{"formula": "Ti2CCd", "sg": "P63/mmc", "xc": "SCAN", "average DOS within approximately ±0.2 eV of the Fermi level [states/eV per atom]": 0.510}
{"formula": "Mn3Co3GaGe", "sg": "P4mm, No. 99", "xc": "DFT-PBE", "average DOS within approximately ±0.2 eV of the Fermi level [states/eV per atom]": 0.817, "spin polarization near the Fermi level [%]": 5.45, "largest single-site spin moment (m_max) [μB]": 2.159}
{"formula": "BaYAs", "sg": "I4/mmm, No. 139", "case": "+1% biaxial strain in the (110) plane", "xc": "AM05", "average DOS within approximately ±0.2 eV of the Fermi level [states/eV per atom]": 0.995, "E_strain [meV/atom]": 2.523, "mean in-plane normal stress in the tension-positive convention [GPa]": 1.359}
{"formula": "Rh", "sg": "Fm-3m", "xc": "WC", "average DOS within approximately ±0.2 eV of the Fermi level [states/eV per atom]": 1.286, "mean Fermi speed [10⁵ m/s]": 6.194}